Calculated properties

Within LDA, LiFePb2O6 [I4/m, #87] is found to have a DOS within ~0.2 eV of E_F of 0.325 states/eV per atom, a spin polarization near E_F of -23.60 % and a maximum site-projected spin moment of 1.649 Bohr magnetons.
C3H8ClNO4 [P21/c] (at 4 GPa) was studied in rVV10, where its calculated smallest direct gap equals 5.871 eV.
Zr4SnS10 [C2/m] was studied in SCAN (remark: doubtful: it includes the strain energy of another functional's geometry), where its enthalpy of formation equals -1.52 eV per atom.
Within r2SCAN, In4N2AsSb [Pmm2, #25] is found to have a lowest zone-center optical phonon frequency (negative if imaginary) of 46.12 cm⁻¹.
Within LDA, Mo2ZnN [P63/mmc] is found to have an enthalpy of formation of -0.33 eV per atom.
Within HSE06, Cd2WVN4 [P-6m2, #187] is found to have a calculated band gap E_g of 0.00 eV.
GaAlPSb [P3m1] (+3.38% shear strain between [0001] and [11-20]) was studied in r2SCAN, where its E_strain equals 2.760 meV/atom and its shearing stress (τ) equals 1.060 GPa.
Within MACE-MPA-0 (machine-learned potential), Cu2HgGeS4 [P1] is found to have a S-wave velocity of the polycrystalline material of 1.669 km s⁻¹ and a Debye characteristic temperature from elastic data of 203.0 K.